Computed values

[transition-state theory on optB88-vdW//r²SCAN+rVV10 (no better than guessing on published processes)] bare Ru(0001) versus methylated amorphous SiO2 (a model of SiOCH), with 2.8 Si-CH3 and 1.4 OH per nm², initial uptake of tricarbonyl(trimethylenemethane)ruthenium after the inhibitor iodoethane (100 Pa; a layer with a one-molecule gap in each cell wherever it stays), precursor at 10 Pa (remark: r2SCAN+rVV10 missed its lab check on sticking probabilities; first steps on ideal surfaces, not a film's selectivity; one patch of a glass that a learned potential made; the limits are for a further step that takes 1 s or no time; the slab may have a lower form; this approach missed its lab check on selectivity; uptake on Ru(0001) may be too high; uptake on SiOCH may be too low): log10 uptake-rate ratio, Ru(0001) over SiOCH, at 250 °C (lower bound) = 7.5, log10 uptake-rate ratio, Ru(0001) over SiOCH, at 350 °C (lower bound) = 7.0, log10(uptake rate on Ru(0001) / uptake rate on SiOCH) at 250 °C, upper limit = 9.1, log10(uptake rate on Ru(0001) / uptake rate on SiOCH) at 350 °C, upper limit = 10.5